First-principles data

ωB97X-D3(BJ) predicts that the gas-phase reaction Ru(C2H5)Cp(CO)2 + B(OH)(OSiH3)2 → Ru(OB(OSiH3)2)Cp(CO)2 + C2H6 (second reactant: a molecular model of boron's hydroxyl; surface modeled: silica) has a transition-state entropy at 298 K and 1 bar (relative to the separated reactants, singlet path, step 1 of 2) of -187.5 J/(mol K) and a zero-point contribution to the transition-state enthalpy (relative to the separated reactants, singlet path, step 1 of 2) of -9.3 kJ/mol.
transition-state theory on r²SCAN+rVV10 gives the reaction Si-Si + H2O → Si-OH + H-Si of one molecule with one Si-Si bond in hydrogenated amorphous SiC with 42 atomic percent hydrogen (simulated as Si40C44H60) (at a representative 2.31 Å Si–Si bond, attacked Si coordinated by 1 H, 2 C and 1 Si, leaving Si by 2 C and 2 Si at 103°, 113° and 114° to the bond) (remark: not checked against measurements; the glass is a bond-switching model; other bonds change too; may be several orders of magnitude too high; no tunnelling or back reaction) a log10 of the rate constant in s⁻¹ (once the molecule is beside the bond, 25 °C) of -30.1 and a log10 of the rate per bond in s⁻¹ (in equilibrium with the gas at 1 bar, 25 °C) of -33.4.
harmonic transition-state theory on optB88-vdW//rev-vdW-DF2 predicts that the reaction Al(CH2CHCH2)(C2H5)* → Al(C2H5)* + CH2CHCH2* on Al/Co-terminated CoAl(110) (remark: the same calculation in rev-vdW-DF2 missed its lab check on barriers) has a log10 of the forward rate constant in s⁻¹ (200 °C) of 10.9, a log10 of the forward rate constant in s⁻¹ (300 °C) of 11.2, a log10 of the forward rate constant in s⁻¹ (400 °C) of 11.5 and a log10 of the backward rate constant in s⁻¹ (300 °C, per site at unit coverages) of 8.4.
ωB97M-V//ωB97X-D3(BJ) predicts that the gas-phase dissociation MoCl3(NCMe)⁻ → MoCl2(NCMe) + Cl⁻ (NCMe: acetonitrile) (remark: not checked against measurements) has a dissociation energy at 0 K of 1.84 eV.
PBEsol (partly with r²SCAN force constants) + T-matrix and Boltzmann transport predicts that N on C's site in 4H-SiC [P63mc] (4H polytype, hexagonal (h) C site, charge +1, no free-carrier scattering, 1e20 defects/cm³, averaged over directions) (remark: the same calculation in r2SCAN missed its lab check on dopants that give free carriers; the defect's scattering is probably a little low) has a lattice thermal conductivity at 200 K of 869 W/(m K), a lattice thermal conductivity at 400 K of 262 W/(m K) and a lattice thermal conductivity at 600 K of 152 W/(m K).
ωB97M(2)//PBE0-D3(BJ) predicts that the gas-phase reaction BH2(iBu) → BH + isobutane (remark: not checked against measurements) has an activation enthalpy at 298 K (one step) of 395.4 kJ/mol.
transition-state theory on r²SCAN+rVV10 gives tricarbonyl(trimethylenemethane)ruthenium adsorbed on a full inhibitor layer of trimethoxy(propyl)silane (bound by Si(nPr)(OMe)3 + H* → SiC5H13O2* + CH4O; 1.8 per nm²), less one molecule per cell, on TiN(111) covered by a complete O layer continuing the N sublattice, with H on one third of the O atoms (10 Pa gas pressure, 1.62 nm² cell) (remark: not checked against measurements; with estimated vibrations) a log10 of the equilibrium fractional coverage by the intact molecule, ignoring reactions (250 °C) of -6.5.
r²SCAN+rVV10//rev-vdW-DF2 gives the reaction W(CH3NCH2)(N(CH3)2)* → W(N(CH3)2)* + CH3NCH2* on W(110) (remark: this method puts whole depositions too far uphill) a reaction energy (each species adsorbed separately) of 0.69 eV.
ωB97X-D3(BJ) predicts that gaseous SiH(NMe2)2 (name: bis(dimethylamido)hydridosilicon) has a zero-point energy of 4.742 eV.
HSE06 ΔSCF on r²SCAN+rVV10 geometries gives a surface Al atom (bonded to 3 N, and to F of the adsorbate; 0.1 Å above the adsorbate-free surface's top heavy atom; one of 2 alike) beside reacted NF3 (split into N (on N) and 3 × F (on Al)) on bare AlN(10-10) (coverage 1.08 per nm²) (remark: its lab check passed, but had no case like this; its calibration, in a metal, may not carry over; other products may be lower) a core-level Al 2p3/2 binding energy (from the vacuum level of the adsorbate-free surface, calibrated to one measured line) of 78.08 eV.
ωB97X-D3(BJ) gives gaseous CuCl(SMe2)⁻ (doublet, rearranged, anion of: chloro(dimethyl sulfide)copper) a Hirshfeld charge on the Cu atom of 0.34 e, a Hirshfeld charge on the Cl atom of -0.54 e, a Hirshfeld spin population on the Cu atom of 0.47 and a Hirshfeld spin population on the Cl atom of 0.05.
r2SCAN gives an oxygen interstitial defect neighboring a nitrogen interstitial defect (O_{i}–N_{i}) in diamond cubic silicon [Fd-3m] (charge +1, Cs symmetry, atom: the defect's O, with 3 Si as neighbours) a single-atom (Einstein) wavenumber (stiffest axis, with all other atoms held) of 690 cm-1, a single-atom (Einstein) wavenumber (middle axis, with all other atoms held) of 471 cm-1 and a single-atom (Einstein) wavenumber (softest axis, with all other atoms held) of 280 cm-1.
harmonic transition-state theory on optB88-vdW//rev-vdW-DF2 gives the elementary step Al(C2H5)2* + TiCl4* → Al(C2H5)2Cl* + TiCl3* on Al-terminated Al3Ti(110) (remark: the same calculation in rev-vdW-DF2 missed its lab check on barriers) a log10 of the forward rate constant in s⁻¹ (200 °C, per site at unit coverages) of 7.4, a log10 of the forward rate constant in s⁻¹ (300 °C, per site at unit coverages) of 8.4, a log10 of the forward rate constant in s⁻¹ (400 °C, per site at unit coverages) of 9.0 and a log10 of the backward rate constant in s⁻¹ (300 °C, per site at unit coverages) of 10.9.
HSE06 predicts that Al on Zr's site next to interstitial H in HfZrO4 [Pc] (an ordered alloy, in its lowest form at each charge) (remark: not checked against measurements) has a lowest principal value of the elastic dipole (positive if it expands the crystal) (charge -2, Fermi level at the valence band top) of -4.5 eV, a middle principal value of the elastic dipole (positive if it expands the crystal) (charge -2, Fermi level at the valence band top) of -1.6 eV and a highest principal value of the elastic dipole (positive if it expands the crystal) (charge -2, Fermi level at the valence band top) of 11.6 eV.
PBE0-D3(BJ) predicts that the gas-phase reaction HfCl3(NHiPr) → HfCl3(NH2) + propene (remark: not checked against measurements) has a reaction enthalpy at 298 K of 85.8 kJ/mol and a reaction entropy at 298 K and 1 bar of 194 J/(mol K).
HSE06 ΔSCF on r²SCAN geometries gives an In atom (with a share of the trapped electrons; neighbours O at 2.17, 2.20, 2.25, 2.31 and 2.39 Å; nearest metal In at 3.14 Å; 1.89 Å from the defect) at an O vacancy (charge 0; the missing O was bonded to 2 In and 1 Zn; nearest metals In at 1.6 Å, In at 1.9 Å, Zn at 3.4 Å, Zn at 3.4 Å and Zn at 3.5 Å) in amorphous InGaZnO4 with a low mass density of 5.53 g cm⁻³ (remark: not checked against measurements; a learned potential made the glass) a core-level In 3d binding-energy shift (relative to its element's mean in the defect-free film) of -0.05 eV.